Simulation summary

## TaNbCo$_2$Si$_2$ (P$\bar{4}$m2)
M06-SX results
mean atomic volume: 14.4 Å³/atom

## Na$_2$HfCl$_4$Br$_2$ (I4/m)
r²SCAN+D3(BJ)-ATM results
remark: without LO-TO splitting
highest-frequency Γ mode without LO–TO splitting: 311 cm⁻¹

## AuSnSb$_2$ (Cmmm), external pressure of 0.5 GPa
rev-vdW-DF2 results
frequency of the lowest Γ-point optical mode (negative values denote imaginary frequencies): 34.49 cm⁻¹

## GeSnSSe (R$\bar{3}$m)
HSE results
mean atomic volume: 23.3 Å³/atom

## CaMnF6 (R-3)
HSE results
density: 2.769 g cm⁻³
avg. NN distance r$_{NN}$: 1.857 angstrom
d$_{min}$(F–first shell): 1.799 angstrom
longest F–X distance (X = first-shell neighbor): 1.799 angstrom
expt.: density = 3.07 g/cm³ (LiSbF6 type, powder, X-ray density)

## Sc6WO12 (R-3), +1.8% shear strain between [1-100] and [0001]
SevenNet-0 (machine-learned potential) results
frequency of the lowest Γ-point optical mode (negative values denote imaginary frequencies): 130.8 cm⁻¹

## ScRhNiZn (F$\bar{4}$3m)
HSE results
bulk modulus B: 147 GPa

## Ti$_4$GaPb (P$\bar{6}$m2)
GGA-PBEsol results
mean atomic volume: 17.1 Å³/atom

## Hg$_3$SSe$_2$ (P3m1)
HSE results
mean atomic volume: 28.4 Å³/atom

## PdCu$_4$Sn (F$\bar{4}$3m)
PET-MAD-S 1.6 (machine-learned potential) results
bulk modulus B: 123 GPa

## Cu$_2$InBSe$_4$ (I$\bar{4}$)
PET-MAD-S 1.6 (machine-learned potential) results
elastic constant C$_{44}$: 42.30 GPa
polycrystalline Poisson's ratio ν (Hill average): 0.304
longitudinal sound speed in the polycrystalline material: 4.424 km/s
transverse elastic wave velocity in the polycrystal: 2.347 km/s
Debye temperature Θ$_D$ from the average sound velocity: 285.0 K

## Rb$_2$Pt$_3$Te$_4$ (Fmmm)
PET-MAD-S 1.6 (machine-learned potential) results
frequency of the lowest Γ-point optical mode (negative values denote imaginary frequencies): 32.13 cm⁻¹

## Ta$_2$W$_4$Ti (R$\bar{3}$m)
GGA-PBEsol results
bulk modulus B: 253 GPa

## VHfS$_3$Se (P3m1)
MS2 results
net magnetic moment μ: 0.17 Bohr magnetons per atom

## BeZnS2 (P-4m2)
LAK results
average electron effective mass: 0.44 m_e

## BaEu$_3$Zn$_2$ (P4mm)
HSE results
DOS near E$_F$ (about ±0.2 eV): 0.730 states/eV per atom
DOS spin polarization near E$_F$: -8.50 %
G$_{Hill}$: 13.58 GPa
Hill Young's modulus E$_H$: 32.29 GPa
elastic constant C$_{11}$: 38.91 GPa
elastic constant C$_{12}$: 7.19 GPa

## Hf$_2$VS$_2$Se$_4$ (P3m1)
MACE-MPA-0 (machine-learned potential) results
remark: doubtful: it includes the strain energy of another functional's geometry
formation energy: -1.14 eV atom⁻¹

## ScSb3Se4TeS (Pm)
r²SCAN+D3(BJ)-ATM results
average electron effective mass: 0.45 m_e

## CoCuAu$_8$ (Cmmm)
EAM (force field) results
remark: not the ground state
frequency of the lowest Γ-point optical mode (negative values denote imaginary frequencies): 53.14 cm⁻¹

## ordered Ta$_{1.5}$Nb$_{0.5}$Ru (Amm2)
MACE-MPA-0 (machine-learned potential) results
mean atomic volume: 16.6 Å³/atom

## Ti$_4$WMo$_3$C$_4$ (R3m)
PET-MAD-S 1.6 (machine-learned potential) results
frequency of the lowest Γ-point optical mode (negative values denote imaginary frequencies): 154.4 cm⁻¹

## LiYTeSe (R3m)
LDA results
formation energy: -1.53 eV atom⁻¹

## Pb2Ge3 (R-3m)
LDA results
DOS near E$_F$ (about ±0.2 eV): 0.299 states/eV per atom

## Cu$_2$SiSe$_3$ (Imm2), external pressure of 0.5 GPa
HSEsol results
remark: doubtful
calculated E$_g$ (direct): 0.680 eV

## PdAu$_7$ (Fm$\bar{3}$m)
TPSS results
DOS near E$_F$ (about ±0.2 eV): 0.311 states/eV per atom

## BaPtZn (P63/mmc)
GGA-PBEsol results
remark: without LO-TO splitting
highest-frequency Γ mode without LO–TO splitting: 182 cm⁻¹

## In2Al5P3As4 (R3m)
GGA-PBEsol results
remark: without LO-TO splitting
highest-frequency Γ mode without LO–TO splitting: 446 cm⁻¹

## ramsdellite titanium dioxide (Pnma), +2.4% biaxial strain parallel to (100)
PBEsol+U results
elastic strain energy: 8.254 meV/atom
average in-plane stress (tensile positive): 4.816 GPa

## Ba$_3$S$_2$Se (P$\bar{3}$m1)
r²SCAN results
formation energy: -2.42 eV atom⁻¹

## AlSiP (P3m1)
QSGW results
calculated E$_g$ (direct): 2.955 eV

## MgAgZn (I4mm)
rSCAN results
DOS near E$_F$ (about ±0.2 eV): 0.239 states/eV per atom
avg. Fermi velocity v$_F$: 11.98 10⁵ m/s

## Cu$_3$VS$_2$Te$_2$ (Cmm2)
PET-OMat-S (machine-learned potential) results
bulk modulus B: 39 GPa